Simulation summary

Q: What does HSE06 hybrid DFT give for Ca on Ga's site in wurtzite GaN [P63mc] (charge +1, spin 1, about Cs symmetry, nucleus: Ca with 4 N at 2.19 to 2.26 Å, part of the defect, 2.26 Å from the atom with the most spin) (remark: the isotropic part lacks core polarization)?
A: The smallest-magnitude principal value of the ⁴³Ca hyperfine tensor is -10.0 MHz, the middle principal ⁴³Ca hyperfine interaction constant by absolute value is -16.5 MHz and the largest-magnitude principal value of the ⁴³Ca hyperfine tensor is -21.6 MHz.